cubic RbCaF3 (100) on top of cubic Lu2O3 (100) by r2SCAN+rVV10 with HSE06 band edges => valence band discontinuity ΔEv (positive if higher in RbCaF3) -3.42 eV, conduction band discontinuity ΔEc (positive if higher in RbCaF3) -0.421 eV
cubic Si (111) on top of cubic CdF2 (111) by r2SCAN+rVV10 with HSE06 band edges => valence band discontinuity ΔEv (positive if higher in Si) 4.63 eV, conduction band discontinuity ΔEc (positive if higher in Si) 0.520 eV; vs measured: the interface of Si with CdF2: conduction band offset 0.6 eV (Si's edge is the higher, film, across a thin CaF2 layer on Si(111), XPS)
rhombohedral KHoS2 (10-14) on top of orthorhombic PbZrO3 (100) by r2SCAN+rVV10 with HSE06 band edges (remark: 4f levels left out) => valence band discontinuity ΔEv (positive if higher in KHoS2) -0.103 eV, conduction band discontinuity ΔEc (positive if higher in KHoS2) -0.456 eV
tetragonal ScPO4 (100) on top of cubic InP (110) by r2SCAN+rVV10 with HSE06 band edges => valence band discontinuity ΔEv (positive if higher in ScPO4) -3.44 eV, conduction band discontinuity ΔEc (positive if higher in ScPO4) 1.88 eV